| Formula | Space group | Case | Theory | Remark | Result |
|---|---|---|---|---|---|
| Nb | Im-3m | freestanding (110) thin film (t = 1.17 nm), slab of 5 atomic layers, ordered H adlayer (6.4 atoms/nm²) on the top surface | PBEsol on rescaled r2SCAN geometries | this method missed its lab check on elements' work functions | work function (mean of the top and bottom faces) 4.55 eV |
| wurtzite GaN | P63mc | Fe on Ga's site next to Li on Ga's site, charge -1, spin 3, about Cs symmetry, nucleus: Ga with 4 N at 1.90 to 1.98 Å, 3.15 Å from the atom with the most spin, mean of 2 alike | r2SCAN on HSE06 geometries | a state with opposed spins is lower; not HSE06's ground state; the isotropic part lacks core polarization; in a test radical the isotropic part was over 25% off the all-electron value | isotropic ⁶⁹Ga hyperfine coupling a 13.3 MHz; axial ⁶⁹Ga hyperfine coupling b (A∥ = a + 2b) 1.32 MHz |
| second intermediate in the aqueous cleavage of the Si-N bond of SiF3-NHSi(NH2)3 (a cluster model of silicon nitride) by acid hydrolysis with H3O⁺ | - | 3 further explicit waters, etchant at 1 mol/L, associative path; at this point: adduct | ωB97M-V/SMD//B3LYP-D4 | - | Si-N Wiberg bond order (bond to the leaving group) 0.69; intrinsic atomic orbital charge on the central Si 1.97 e; intrinsic atomic orbital charge on the leaving N -1.19 e; Si-O Wiberg bond order (new bond) 0.68 |
| NH2 adsorbed on Mo(110) precovered with 1.7 acac per nm² | - | 1.75 nm² cell, acac: acetylacetonate | optB88-vdW//rev-vdW-DF2 | the same calculation in rev-vdW-DF2 missed its lab check on clean surfaces; the search may have missed a lower arrangement of the layer | formation energy (against NH3(g) and H2(g)) -1.24 eV |
| Bi-for-Zr substitution in amorphous Zr41Si11N48 | - | arithmetic mean over sites | r²SCAN | not checked against measurements; a learned potential made the glass; some hops differ from the host atom's; sites were chosen for an easy hop of the host's atom | binding energy to a neighbouring Zr vacancy (positive if they attract) -0.23 eV |
| reaction SiH* → H* + Si* on Si-terminated Mo3Si(110) precovered with 17.7 F per nm² | - | A = 1.35 nm² | r2SCAN+rVV10//rev-vdW-DF2 | not checked against measurements; the surface itself rearranges; the layer rearranges into a higher form than its reference, and a lower one may exist; an adsorbed state may be short-lived | reaction energy (each species adsorbed separately) 0.81 eV |
| SiH3(NMe2) adsorbed on fluorinated monoclinic ZrO2(001), with 7.5 bridging F per nm² | - | intact molecule, surface coverage 0.93 nm^-2 | r2SCAN+rVV10 | - | shortest bond from adsorbate N to surface Zr 2.46 Å; largest change in Si-N bond length on adsorption 0.095 Å; largest change in C-N bond length on adsorption 0.038 Å; largest change in Si-H bond length on adsorption -0.011 Å |
| α-cristobalite SiO2(101) slab bearing 4.9 single silanols (≡Si-OH) per square nanometer of surface | - | band of the O-H stretch of OH bonded to Si (2 modes per cell) at the reacting site after the step Ga-O-H* + HfCl4 → Ga-O-HfCl3* + HCl (earlier: GaMe3 binds at O-H and loses Me as CH4, then H2O replaces the grafted group's Me with OH, releasing CH4 (twice)), simulation cell of 1.6 nm² | GGA-PBEsol | such values missed their lab check in r2SCAN+rVV10; another conformer than in r2SCAN+rVV10; the product may have lower forms | harmonic wavenumber (intensity-weighted mean) 3614 cm-1 |
| amorphous InZnO_x (In/Zn = 1/2) | - | In atom (bonded to 6 O; 3.81 Å from the defect) at interstitial H (charge -1; as H on metal; nearest metals Zn at 1.7 Å, Zn at 2.0 Å, In at 2.0 Å, In at 2.8 Å and Zn at 3.3 Å) | HSE06 on r2SCAN geometries | such values missed their lab check, which had only other elements; a learned potential made the glass; it may ionize in a larger cell; usually not the lowest form at this charge | quadrupole coupling C_Q of ¹¹⁵In -131 MHz |
| cyclo-CH2CH2CH2CH2CHCH_ads at the Si/Ti-terminated Ti5Si3(0001) surface | - | - | detailed balance with unit sticking on rev-vdW-DF2 | this method missed its lab check on binding energies; the program warned about an electronic state | log10 of the desorption rate constant in s⁻¹ (200 °C) -1.7; log10 of the desorption rate constant in s⁻¹ (300 °C) 1.8; log10 of the desorption rate constant in s⁻¹ (400 °C) 4.2 |
| SiHCl3 adsorbed on Ni/Si-terminated NiSi(111) precovered with 1.9 (EtCp) per nm² | - | 1.54 nm² cell | rev-vdW-DF2 | - | net Bader charge on the adsorbate -0.06 e; work function change on adsorption 0.19 eV; highest harmonic wavenumber of the adsorbate 2152 cm-1 |
| Se migration along the Σ5 (210)[001] symmetric tilt grain boundary in fcc Ag | - | - | GGA-PBEsol | the same calculation in r2SCAN missed its lab check | activation energy including any defect formation (along [001]) 0.86 eV |